Crystal & System & Theory & Remark & Thermodynamic charge-state transition energy (+1/-1) from the top of the silicon valence band [eV] \\
\hline
interstitial H near the interface of SiO2 on Si(001) (model 2) & 0.4 Å into the Si from interface 2, bonded to 2 Si at charge +1, bonded to 1 Si at charge -1 & TASK & one site in one model; its depth differs with its charge; the same calculation in HSE06 missed its lab check & 0.61 \\